Computed values

Formula	Space group	System	Theory	Remark	Result	experiment
SrCaNI	P-6m2, no. 187	neutral N-site vacancy, cell size N_atoms = 32	DFT (r2SCAN)	-	calculated widest gap near the Fermi level 0.593 eV; calculated gap between filled and empty levels 0.191 eV	-
yttrium palladium gold boride YPd3AuB	P-31m, no. 162	neutral Pd-on-Y antisite defect (18-fold site), vs. pure elements, 36 atoms/cell	PET-MAD-S 1.6 (machine-learned potential)	-	formation energy 2.80 eV	-
β-silicon nitride	P63/m, no. 176	Li at the Si position, 1 out of 18	hybrid DFT (HSE06)	-	calculated widest gap near the Fermi level 3.865 eV; calculated gap between filled and empty levels 0.000 eV; net spin moment of the cell 3 μB; largest spin moment on one atom 0.547 μB	undoped Si3N4 (amorphous): band gap = 5.0 eV (stoichiometric)
KInSbH	R3m, no. 160	-	DFT (LDA)	doubtful: it includes the strain energy of another functional's geometry	formation energy -0.30 eV per atom	-
CuAl2AsSe2(100)	I-4m2, no. 119	d_slab = 9.9 Å	DFT (r2SCAN)	-	work function 4.58 eV	-
palladium gold silicide Pd2AuSi4	R-3m, no. 166	(10-11) surface plane, d_slab = 10.0 Å	hybrid DFT (HSE06)	-	work function 4.92 eV	-
CdHgS2	P-4m2	(100) surface, 14.5 Å film	DFT-PBEsol	-	surface energy 0.34 J/m²	-
Y-Co-Ga compound YCoGa	P31m, no. 157	Hg at the Ga position, 1 out of 9	BEEF-vdW	doubtful: the cells may differ in a second way, such as a distortion that only some of them made, so their differences needn't come from the stated change	density of states within about 0.4 eV of the Fermi level 0.844 states/eV per atom	-
Mg-Sc-Al compound MgSc2Al9	P4/mmm, no. 123	neutral Mg-on-Sc antisite defect, vs. pure elements, 48 atoms/cell	vdW-DF-cx	doubtful: it includes the strain energy of another functional's geometry	formation energy 2.00 eV	-
cesium cadmium indium phosphide CsCdInP2	C2/m, no. 12	-	DFT-PBEsol	-	formation energy -0.28 eV per atom	-
yttrium niobium oxide YNb2O6	C2/m, no. 12	(010) surface plane, d_slab = 7.6 Å	DFT-PBEsol	-	work function 3.47 eV	-
cesium rubidium telluride CsRbTe3	Cmc21, no. 36	(110) surface plane, d_slab = 6.8 Å	hybrid DFT (HSE06)	-	calculated band gap 1.94 eV	-
Ba-Au-Ga-Al compound BaAu2GaAl	I-4m2, no. 119	(100) surface plane, d_slab = 6.7 Å	r2SCAN+D3(BJ)-ATM+SOC	doubtful	work function 3.28 eV	-
Y2C3N6	C2/m, no. 12	As at the C position (site 2 of 2), 1 out of 9	DFT (LDA)	-	net spin moment of the cell 1 μB; largest spin moment on one atom 0.223 μB	-
Pt-Cu compound Pt3Cu2	R-3m, no. 166	(10-11) surface plane, d_slab = 9.4 Å	r2SCAN+SOC	-	work function 5.21 eV	-
WGe2	Pnma	(100) surface, 9.5 Å film	DFT-PBEsol	-	surface energy 2.06 J/m²	-
orthorhombic silver aluminate(100)	-	d_slab = 5.3 Å	DFT (r2SCAN)	-	ionization potential 5.64 eV	-
4H-ZnS	P63mc	Sn substituting for Zn (site 2 of 2), 1 in 16	r2SCAN+rVV10	-	substitution energy 2.74 eV	-
Fe2RhAu	I4/mmm	-	DFT (r2SCAN)	-	density of states within about 0.2 eV of the Fermi level 0.573 states/eV per atom; mean Fermi velocity 4.575 10⁵ m/s; spin polarisation near the Fermi level -56.65 %; largest spin moment on one atom 3.205 μB	-
La2RhSi3	P6/mmm	neutral La-on-Rh antisite, 24-atom cell, from the pure elements	DFT-PBEsol	-	formation energy 3.19 eV	-
beta-GaS	P63/mmc	Re substituting for Ga, 1 in 16	r2SCAN+D3(BJ)	doubtful	substitution energy 3.86 eV	-
Mo-Rh compound MoRh4	C2/m, no. 12	Mn at the Mo position, 1 out of 6	hybrid DFT (HSE06)	-	substitution energy -0.28 eV	-
CaCu3SiGe3O12	R-3, no. 148	-	GAM	doubtful	hole mass (harmonic mean over directions) 4.950 m_e	-
Nb-V-Fe compound Nb2V3Fe	R-3m, no. 166	Zn at the Fe position, 1 out of 4	DFT (r2SCAN)	-	density of states within about 0.4 eV of the Fermi level 0.913 states/eV per atom	-
Cr-Ru-Al compound CrRu5Al4	P4/mmm, no. 123	(110) surface plane, d_slab = 6.3 Å	r2SCAN+rVV10	doubtful	density of states within about 0.2 eV of the Fermi level 0.917 states/eV per atom; spin polarisation near the Fermi level 31.29 %; largest spin moment on one atom 2.833 μB	-
MgAg2SnTe2Se2	Fmm2, no. 42	-	LAK	-	mean electron effective mass 0.12 electron masses	-
Y-Co-Zn compound Y2CoZn	Fm-3m, no. 225	Ni at the Co position, 1 out of 8	r2SCAN+rVV10	-	substitution energy -0.77 eV	-
TiCuSb	I4/mmm	neutral Cu vacancy, 30-atom cell, from the pure elements	DFT (LDA)	doubtful: it includes the strain energy of another functional's geometry	formation energy 0.46 eV	-
Sc-Au compound ScAu5	P-62m, no. 189	-	DFT (r2SCAN)	-	volume 17.9 Å³ per atom	-
tantalum indium boride Ta3InB2	P63/mmc, no. 194	neutral In-site vacancy, vs. pure elements, 36 atoms/cell	DFT (r2SCAN)	-	formation energy 3.29 eV	-
In2Ga2N3As	Cm	-	hybrid DFT (HSE06)	-	density of states within about 0.4 eV of the Fermi level 0.083 states/eV per atom	-
Fe-Rh-Ga compound FeRh5Ga4	P4/mmm, no. 123	(110) surface plane, d_slab = 4.2 Å	r2SCAN+rVV10	doubtful	spin polarisation near the Fermi level -28.81 %	-